Computed values

r²SCAN+rVV10 run on amorphous La0.73Hf0.27O1.492N0.095 (remark: a learned potential made the glass) finished: vibrational specific heat (harmonic, T = 100 K) = 0.154 J g⁻¹ K⁻¹, vibrational specific heat (harmonic, T = 150 K) = 0.216 J g⁻¹ K⁻¹, vibrational specific heat (harmonic, T = 200 K) = 0.259 J g⁻¹ K⁻¹, vibrational specific heat (harmonic, T = 250 K) = 0.288 J g⁻¹ K⁻¹, vibrational specific heat (harmonic, T = 300 K) = 0.308 J g⁻¹ K⁻¹, vibrational specific heat (harmonic, T = 400 K) = 0.331 J g⁻¹ K⁻¹
HSE06 run on amorphous Zr18.18Al18.18O63.64, Co on the Al site (Co_Al), averaged over sites (remark: this method failed its lab check; a learned potential made the glass) finished: effective on-site correlation energy U at charge 0 = 1.37 eV, effective on-site correlation energy U at charge -1 = 2.70 eV
r²SCAN+rVV10 run on amorphous Hf65Ba35 oxynitride with 31% N (remark: a learned potential made the glass) finished: vibrational specific heat (harmonic, T = 500 K) = 0.297 J g⁻¹ K⁻¹, vibrational specific heat (harmonic, T = 600 K) = 0.305 J g⁻¹ K⁻¹
r²SCAN+rVV10 run on amorphous 68.4SiO2-22.4B2O3-9.2P2O5 (mol%) (remark: a learned potential made the glass) finished: mass density ρm = 2.206 g/cm³, Young's modulus of elasticity = 47.014 GPa, cation coordination number (mean) = 3.682, average distance between bonded atoms = 1.541 Å, formation energy per atom = -2.720 eV atom⁻¹